First-principles data

compound, system, method, remark, bond dissociation energy at 0 K [eV]
gas-phase dissociation ScCl2(SMe) → ScCl2 + SMe, -, ωB97M-V//ωB97X-D3(BJ), "not checked against measurements; unsure, as CCSD(T) disagrees", 3.61
bond scission in a free MoH(CO)4 molecule to form MoH(CO)3 and CO, -, CCSD(T)//ωB97X-D3(BJ), not checked against measurements, 1.51
gas-phase dissociation HfBr(NMe2) → Hf(NMe2) + Br, -, ωB97M-V//ωB97X-D3(BJ), not checked against measurements; the spin-orbit correction may lower a closed shell slightly too much, 4.46
gas-phase dissociation Ir(OMe)2 → Ir(OMe) + OCH3, -, B2GP-PLYP-D3(BJ)//ωB97X-D3(BJ), not checked against measurements; a ground state's spin is unsure, 3.72
the gas-phase dissociation In(NHMe)3 → In(NHMe)2 + NHMe, -, PBE0-D3(BJ)//ωB97X-D3(BJ), not checked against measurements, 2.49
bond scission in a free SiF(OSiH3) molecule to form SiF and SiH3O, -, r²SCAN-D4//ωB97X-D3(BJ), not checked against measurements, 5.45
gas-phase dissociation CF3OCF=CF2 → CF3O + C2F3, parent molecule: perfluoro(methyl vinyl ether), ωB97M-V//ωB97X-D3(BJ), not checked against measurements, 4.81
gas-phase dissociation ZnEt(NEtMe) → Zn(NEtMe) + C2H5, -, ωB97M-V//ωB97X-D3(BJ), not checked against measurements, 3.02
Cl atom loss from gaseous AgCl(PH3) to form Ag(PH3), -, CCSD(T)//ωB97X-D3(BJ), not checked against measurements, 4.31
gas-phase dissociation IrCp(CO)(NMe3) → Ir(CO)(NMe3) + Cp, -, r²SCAN-D4//ωB97X-D3(BJ), not checked against measurements, 2.88
Br atom loss from gaseous WCl3Br2 to form WCl3Br, -, B2GP-PLYP-D3(BJ)//ωB97X-D3(BJ), not checked against measurements, 2.31
F atom loss from gaseous GeFI2 to form GeI2, -, B2GP-PLYP-D3(BJ)//ωB97X-D3(BJ), not checked against measurements, 3.42
gas-phase dissociation RuCp(allyl)(CO) → RuCp(allyl) + CO, -, B2GP-PLYP-D3(BJ)//ωB97X-D3(BJ), not checked against measurements, 2.34
H atom loss from gaseous C2H5Cl to form CH2ClCH2, parent molecule: chloroethane, CCSD(T)//ωB97X-D3(BJ), not checked against measurements, 4.30
gas-phase dissociation GaH3(py) → GaH2(py) + H, py: pyridine, PBE0-D3(BJ)//ωB97X-D3(BJ), not checked against measurements, 3.21
gas-phase dissociation Ge(hmds) → Ge + hmds, hmds: bis(trimethylsilyl)amido, PBE0-D3(BJ)//ωB97X-D3(BJ), not checked against measurements; an atom's spin-orbit lowering may be too small, 3.73
Cl atom loss from gaseous AlFCl2 to form AlFCl, -, ωB97M-V//ωB97X-D3(BJ), not checked against measurements, 5.03
loss of one Zn atom from Zn(NiPr2) to give NiPr2 in the gas phase, -, ωB97M-V//ωB97X-D3(BJ), not checked against measurements, 0.44
the gas-phase dissociation HfH3Cl → HfH3 + Cl, -, B2GP-PLYP-D3(BJ)//ωB97X-D3(BJ), not checked against measurements, 5.64
the gas-phase dissociation Ta(NH2)4 → Ta(NH2)3 + NH2, -, ωB97M-V//ωB97X-D3(BJ), not checked against measurements, 3.97
the gas-phase dissociation c-C4F8 → c-C4F7 + F, parent molecule: octafluorocyclobutane, PBE0-D3(BJ)//ωB97X-D3(BJ), not checked against measurements, 4.67
bond scission in a free Mo(C2H4)(CO) molecule to form Mo(C2H4) and CO, -, r²SCAN-D4//ωB97X-D3(BJ), not checked against measurements; a ground state's spin is unsure, 1.46
gas-phase dissociation GaMeEt → GaEt + CH3, -, r²SCAN-D4//ωB97X-D3(BJ), not checked against measurements, 1.49
the gas-phase dissociation WCl2Br2 → WCl2Br + Br, -, ωB97M-V//ωB97X-D3(BJ), not checked against measurements, 3.12